CoAl [Pm-3m, #221], freestanding 2.4 nm (110) film, 12-atomic-layer-thick film
functional: RPBE on rescaled PBEsol geometries
g(E_F), electronic density of states per atom at the Fermi level: 0.410 states/(eV atom)

Pt [Fm-3m, #225], freestanding 1.76 nm (100) film, 9-atomic-layer-thick film
functional: GGA-PBEsol
g(E_F), electronic density of states per atom at the Fermi level: 2.20 states/(eV atom)

RhAl [Pm-3m, #221], freestanding 0.77 nm (111) film, 9-atomic-layer slab with two Al-terminated surfaces
functional: PBEsol on rescaled r²SCAN geometries
g(E_F), electronic density of states per atom at the Fermi level: 0.287 states/(eV atom)

MoSi₂ (amorphous), liquid-quenched
functional: GGA-PBEsol
remark: a learned potential made the glass
electronic DOS N(ε_F) per atom: 0.39 states/(eV atom)
energy above the I4/mmm crystal: 0.443 eV/atom

TaP [I4₁md, #109], freestanding 1.74 nm (112) film, 16 atomic planes, top and bottom surfaces differ, upper one terminated by Ta
functional: r2SCAN meta-GGA
remark: magnetic here, unlike the bulk, perhaps spuriously; functionals differ widely on its moments
g(E_F), electronic density of states per atom at the Fermi level: 0.383 states/(eV atom)

Ni₂Al₃ [P-3m1, #164], Al randomly substituted for Ni, 6.0 defects per 100 lattice sites, i.e. 15% of the Ni sublattice
functional: GGA-PBEsol
g(E_F), electronic density of states per atom at the Fermi level: 0.23 states/(eV atom)

CuAl₂ [I4/mcm, #140], freestanding 0.75 nm (101) film, atomic layers: 12, termination: Al on Cu (both surfaces), as-cut outer layer spacing: 0.34 Å
functional: RPBE on rescaled r²SCAN geometries
g(E_F), electronic density of states per atom at the Fermi level: 0.333 states/(eV atom)

amorphous Rh80N20, melt-quenched
functional: LDA on PBEsol geometries
remark: some light atoms bonded to each other; a learned potential made the glass
electronic DOS N(ε_F) per atom: 1.2 states/(eV atom)

WC [P-6m2, #187], freestanding nanowire (growth direction [2-1-10], diameter 0.85 nm), modeled as a periodic W₈C₈ cell of 16 atoms
functional: PBEsol + non-self-consistent spin-orbit coupling on rescaled r²SCAN geometries
remark: functionals differ widely on its moments; its moments gain little, and may vanish with more k-points; run without spin, though it may be magnetic
g(E_F), electronic density of states per atom at the Fermi level: 0.735 states/(eV atom)

Ta [Im-3m, #229], Si randomly substituted for Ta, 3.0 defects per 100 lattice sites
functional: r²SCAN on PBEsol geometries
g(E_F), electronic density of states per atom at the Fermi level: 1.1 states/(eV atom)

amorphous Ti80Si20, melt-quenched
functional: GGA-PBEsol
remark: a learned potential made the glass
electronic DOS N(ε_F) per atom: 1.2 states/(eV atom)

W₅Si₃ [I4/mcm, #140], vacancies created by randomly removing Si atoms, 6.2 defects per 100 lattice sites, i.e. 17% of the Si sublattice
functional: LDA on PBEsol geometries
g(E_F), electronic density of states per atom at the Fermi level: 0.55 states/(eV atom)

Ta2N [P-3m1], randomly placed H atoms on N sites, 12.1 per 100 lattice sites, or 36% of the N sites
functional: LDA on PBEsol geometries
remark: a cell changed shape, which a film might not allow
g(E_F), electronic density of states per atom at the Fermi level: 0.41 states/(eV atom)

Cu₆₅P₃₅ (amorphous), liquid-quenched
functional: GGA-PBEsol
remark: a learned potential made the glass
electronic DOS N(ε_F) per atom: 0.32 states/(eV atom)

Au [Fm-3m, #225], freestanding nanowire (growth direction [100], diameter 1.32 nm), 32 atoms/cell
functional: r2SCAN meta-GGA
g(E_F), electronic density of states per atom at the Fermi level: 0.325 states/(eV atom)

TaN [P-6m2, #187], freestanding 1.3 nm (0001) film, 9-atomic-layer slab with two Ta-terminated surfaces
functional: PBEsol + non-self-consistent spin-orbit coupling on rescaled r²SCAN geometries
remark: functionals differ widely on its moments
g(E_F), electronic density of states per atom at the Fermi level: 0.331 states/(eV atom)